Calculated properties

cubic C (space group #227), Co at a substitutional site (CoC), charge state +1, free-carrier scattering neglected, defect concentration 1 × 10²⁰ cm⁻³ by HSE06 (partly with r²SCAN force constants) + T-matrix and Boltzmann transport (remark: the same calculation in r2SCAN missed its lab check on dopants that give free carriers; from a small supercell, whose images affect the defect strongly) => mean inverse phonon lifetime at 4 THz from defect-induced force-constant changes alone 0.15 ns⁻¹, mean inverse phonon lifetime at 6 THz from defect-induced force-constant changes alone 0.80 ns⁻¹, mean inverse phonon lifetime at 8 THz from defect-induced force-constant changes alone 2.8 ns⁻¹, mean inverse phonon lifetime at 12 THz from defect-induced force-constant changes alone 43 ns⁻¹, mean inverse phonon lifetime at 16 THz from defect-induced force-constant changes alone 150 ns⁻¹, mean inverse phonon lifetime at 24 THz from defect-induced force-constant changes alone 95 ns⁻¹
cubic BN (space group #216), Zr at the B position (ZrB), charge state +1, free-carrier scattering neglected, defect concentration 1 × 10²⁰ cm⁻³ by r²SCAN + T-matrix and Boltzmann transport (remark: this method missed its lab check on dopants that give free carriers; the defect's scattering is probably a little low) => mean inverse phonon lifetime at 3 THz from defect-induced force-constant changes alone 1.7 ns⁻¹, mean inverse phonon lifetime at 4 THz from defect-induced force-constant changes alone 6.5 ns⁻¹, mean inverse phonon lifetime at 6 THz from defect-induced force-constant changes alone 64 ns⁻¹, mean inverse phonon lifetime at 8 THz from defect-induced force-constant changes alone 450 ns⁻¹, mean inverse phonon lifetime at 12 THz from defect-induced force-constant changes alone 210 ns⁻¹, mean inverse phonon lifetime at 16 THz from defect-induced force-constant changes alone 140 ns⁻¹
zinc-blende GeSi (space group F-43m), interstitial Cu, ordered model, charge +1, no free-carrier scattering, 1e20 defects/cm³ by HSE06 (partly with r²SCAN force constants) + T-matrix and Boltzmann transport (remark: the same calculation in r2SCAN missed its lab check on dopants that give free carriers; the real, disordered material conducts heat much less well) => mean inverse phonon lifetime at 0.5 THz from defect-induced force-constant changes alone 0.0024 ns⁻¹, mean inverse phonon lifetime at 1 THz from defect-induced force-constant changes alone 0.044 ns⁻¹, mean inverse phonon lifetime at 1.5 THz from defect-induced force-constant changes alone 0.31 ns⁻¹, mean inverse phonon lifetime at 2 THz from defect-induced force-constant changes alone 2.4 ns⁻¹, mean inverse phonon lifetime at 3 THz from defect-induced force-constant changes alone 25 ns⁻¹, mean inverse phonon lifetime at 4 THz from defect-induced force-constant changes alone 11 ns⁻¹
wurtzite InN (space group #186), O at the N position (ON), charge state +1, free-carrier scattering neglected, defect concentration 1 × 10²⁰ cm⁻³ by PBEsol (partly with r²SCAN force constants) + T-matrix and Boltzmann transport (remark: the same calculation in r2SCAN missed its lab check on dopants that give free carriers; the defect's scattering is probably a little low; the host's gap nearly or wholly closes in this functional) => mean inverse phonon lifetime at 0.5 THz from defect-induced force-constant changes alone 0.0015 ns⁻¹, mean inverse phonon lifetime at 1 THz from defect-induced force-constant changes alone 0.033 ns⁻¹, mean inverse phonon lifetime at 1.5 THz from defect-induced force-constant changes alone 0.22 ns⁻¹, mean inverse phonon lifetime at 2 THz from defect-induced force-constant changes alone 1.0 ns⁻¹, mean inverse phonon lifetime at 3 THz from defect-induced force-constant changes alone 8.1 ns⁻¹, mean inverse phonon lifetime at 4 THz from defect-induced force-constant changes alone 6.1 ns⁻¹
4H-SiC, substitutional Er impurity at the C site, 4H, C k site, +3 charge state, off-center Er, resembling a vacancy–interstitial pair, free-carrier scattering neglected, defect concentration 1×10²⁰ cm⁻³ by r²SCAN + T-matrix and Boltzmann transport (remark: this method missed its lab check on dopants that give free carriers; the defect's scattering is probably a little low) => mean inverse phonon lifetime at 2 THz from defect-induced force-constant changes alone 0.51 ns⁻¹, mean inverse phonon lifetime at 3 THz from defect-induced force-constant changes alone 2.9 ns⁻¹, mean inverse phonon lifetime at 4 THz from defect-induced force-constant changes alone 12 ns⁻¹, mean inverse phonon lifetime at 6 THz from defect-induced force-constant changes alone 190 ns⁻¹, mean inverse phonon lifetime at 8 THz from defect-induced force-constant changes alone 250 ns⁻¹, mean inverse phonon lifetime at 12 THz from defect-induced force-constant changes alone 250 ns⁻¹
zinc-blende InP (space group F-43m), Si on In's site, charge +1, no free-carrier scattering, 1e20 defects/cm³ by PBEsol (partly with r²SCAN force constants) + T-matrix and Boltzmann transport (remark: the same calculation in r2SCAN missed its lab check on dopants that give free carriers; the defect's scattering is probably a little low) => mean inverse phonon lifetime at 0.5 THz from defect-induced force-constant changes alone 0.016 ns⁻¹, mean inverse phonon lifetime at 1 THz from defect-induced force-constant changes alone 0.46 ns⁻¹, mean inverse phonon lifetime at 1.5 THz from defect-induced force-constant changes alone 8.0 ns⁻¹, mean inverse phonon lifetime at 2 THz from defect-induced force-constant changes alone 38 ns⁻¹, mean inverse phonon lifetime at 3 THz from defect-induced force-constant changes alone 13 ns⁻¹
bixbyite In2O3 (space group #206), Mg at the In position (MgIn), indium site of C2 point symmetry, charge q = +1, scattering from mobile carriers omitted, [defect] = 1 × 10²⁶ m⁻³ by HSE06 (partly with r²SCAN force constants) + T-matrix and Boltzmann transport (remark: the same calculation in r2SCAN missed its lab check on dopants that give free carriers; the defect's scattering is probably a little low) => mean inverse phonon lifetime at 0.5 THz from defect-induced force-constant changes alone 0.036 ns⁻¹, mean inverse phonon lifetime at 1 THz from defect-induced force-constant changes alone 0.59 ns⁻¹, mean inverse phonon lifetime at 1.5 THz from defect-induced force-constant changes alone 3.2 ns⁻¹, mean inverse phonon lifetime at 2 THz from defect-induced force-constant changes alone 12 ns⁻¹, mean inverse phonon lifetime at 3 THz from defect-induced force-constant changes alone 72 ns⁻¹, mean inverse phonon lifetime at 4 THz from defect-induced force-constant changes alone 77 ns⁻¹
rutile SnO2, Ga at the Sn position (GaSn), charge state -1, free-carrier scattering neglected, defect concentration 1 × 10²⁰ cm⁻³ by r²SCAN + T-matrix and Boltzmann transport (remark: this method missed its lab check on dopants that give free carriers; the defect's scattering is probably a little low) => mean inverse phonon lifetime at 1.5 THz from defect-induced force-constant changes alone 0.24 ns⁻¹, mean inverse phonon lifetime at 2 THz from defect-induced force-constant changes alone 0.79 ns⁻¹, mean inverse phonon lifetime at 3 THz from defect-induced force-constant changes alone 6.0 ns⁻¹, mean inverse phonon lifetime at 4 THz from defect-induced force-constant changes alone 22 ns⁻¹, mean inverse phonon lifetime at 6 THz from defect-induced force-constant changes alone 30 ns⁻¹, mean inverse phonon lifetime at 8 THz from defect-induced force-constant changes alone 46 ns⁻¹